With r2SCAN meta-GGA, we obtain for AuInO₂ (space group P6₃/mmc) a net magnetization of 0.00 μ_B/atom.

Calculations on B₂HfTa (space group Pmmn) with r2SCAN meta-GGA yield a net magnetization of 0.00 μ_B/atom.

With B3LYP, we obtain for Cu₂GeO₃ (space group Cc) a net magnetization of 0.00 μ_B/atom.

Calculations on InO₄₈Sr₁₆Ta₈Y₇ (space group I4/m) with r2SCAN meta-GGA yield a net magnetization of 0.00 μ_B/atom.